First-principles data

We ran PBEsol on Al2 Fe8 Si1 (C2/m) (FM spin arrangement) and found that its formation energy is -0.25 eV per atom. We ran r2SCAN on Ru1 Si2 Zr2 (Immm) and found that its formation energy is -0.96 eV per atom. When Co1 Ge2 Ni3 Si2 (Amm2) is calculated with PBEsol, the formation energy is -0.40 eV per atom. We ran OFR2 on Ga1 Rh1 Zr1 (P-62m) and found that its formation energy is -0.85 eV per atom. We ran vdW-DF2 on SnTe$_{2}$ (tin ditelluride) (P2$_{1}$/c) (remark: doubtful: it includes the strain energy of another functional's geometry) and found that its formation energy is -0.01 eV per atom. When Ge1 Si1 Y1 (P6$_{3}$/mmc) is calculated with r2SCAN+SOC, the formation energy is -0.52 eV per atom. When Mg6 O8 Pb1 (Fm-3m) is calculated with HSE06, the formation energy is -2.33 eV per atom. We ran MACE-MPA-0 (machine-learned potential) on Cd2 Fe1 Hg1 Te4 (Pmm2) and found that its formation energy is -0.21 eV per atom. We ran r2SCAN on C1 Hg2 (Fm-3m) and found that its formation energy is 1.57 eV per atom. When Y4AsN2Se (P2/m) is calculated with r2SCAN, the formation energy is -1.84 eV per atom. We ran MACE-MPA-0 (machine-learned potential) on Na1 Rb1 Se2 Zn1 (C2/c) and found that its formation energy is -0.99 eV per atom. We ran HSE06 on B2 Cr1 Mo1 (Amm2) (remark: doubtful: it includes the strain energy of another functional's geometry) and found that its formation energy is -0.24 eV per atom. We ran HSE06 on Ni2In-type CaH2 (P63/mmc) (started as P63/mmc) and found that its formation energy is -0.55 eV per atom. In the lab, CaH2 (orthorhombic, C29 type, Pnma) shows a formation enthalpy of -45.1 kcal/mol. When KAuSe (Cmcm) is calculated with PET-MAD-S 1.6 (machine-learned potential), the formation energy is -0.86 eV per atom. We ran LDA on Br6 Ca1 Sr2 (C2/m) (remark: doubtful: it includes the strain energy of another functional's geometry) and found that its formation energy is -2.40 eV per atom. When Ge2 Hf3 Si1 Ti3 (P-62m) is calculated with LDA (remark: doubtful: it includes the strain energy of another functional's geometry), the formation energy is -0.78 eV per atom. We ran optB88-vdW on Fe1 Mn3 Ti4 (I4/mmm) (ordered I4/mmm structure with 50% unlike-atom pairs) (remark: doubtful: it includes the strain energy of another functional's geometry) and found that its formation energy is -0.35 eV per atom. We ran PBEsol on Na3VTe4 (P-43m) and found that its formation energy is -0.45 eV per atom. When Mo1 Nb4 Ta4 (I4/mmm) is calculated with PET-OMat-S (machine-learned potential), the formation energy is -0.04 eV per atom. We ran LDA on S8 Sn1 V1 W2 (P3m1) (remark: doubtful: it includes the strain energy of another functional's geometry) and found that its formation energy is -0.66 eV per atom. We ran optPBE-vdW on ordered Mg$_{0.5}$Cd$_{0.5}$Zn$_{2}$Rh$_{4}$Si (I4/mmm) and found that its formation energy is -0.50 eV per atom. When P1 Te1 Y1 Zn1 (R-3m) is calculated with SCAN+rVV10 (remark: doubtful: it includes the strain energy of another functional's geometry), the formation energy is -0.97 eV per atom. We ran LDA on Ba1 Hg1 Pb1 Sr1 (F-43m) and found that its formation energy is -0.67 eV per atom. When CrS (chromium(II) sulfide) (P6$_{3}$/mmc) is calculated with HSE06 (remark: not the ground state), the formation energy is -0.85 eV per atom. In the lab, CrS (phase not stated) shows a formation enthalpy of -155.64 kJ/mol (298 K). When ordered NaTa$_{0.5}$Nb$_{0.5}$O$_{3}$ (Imm2) is calculated with mBEEF (remark: doubtful: it includes the strain energy of another functional's geometry), the formation energy is -2.79 eV per atom. When ReFeCoGe (F-43m) is calculated with LDA, the formation energy is 0.16 eV per atom. We ran PET-OMAD-S (machine-learned potential) on ordered CuInTe$_{1.5}$S$_{0.5}$ (C2) and found that its formation energy is -0.27 eV per atom. We ran SOGGA11 on Co4 Ga3 V1 (P4/mmm) and found that its formation energy is -0.24 eV per atom. When Fe2 N1 S3 (Cc) is calculated with BEEF-vdW (remark: doubtful: it includes the strain energy of another functional's geometry), the formation energy is -0.14 eV per atom. When Au1 Er1 Zn4 (F-43m) is calculated with PBEsol, the formation energy is -0.29 eV per atom. When Sc3 Si4 Zn2 (C2/m) is calculated with PBEsol, the formation energy is -0.58 eV per atom. We ran r2SCAN on BeSiN$_{2}$ (beryllium silicon nitride) (P3m1) and found that its formation energy is -1.26 eV per atom.